We ran r2SCAN+rVV10 on a Si dangling bond (backed by two Si and one Ge, a model of the Pb1 centre) near the interface of SiO2 on Si0.75Ge0.25(001) strained to Si (1.0 Å into the Si0.75Ge0.25 from interface 1, total charge 0, reaction: Si-F + H2O → Si-OH + HF) (remark: one path at one site in one model; a higher saddle may be missing; not checked against measurements) and found that its transition-state energy relative to the isolated neutral passivated site and gas-phase H2O is 0.97 eV.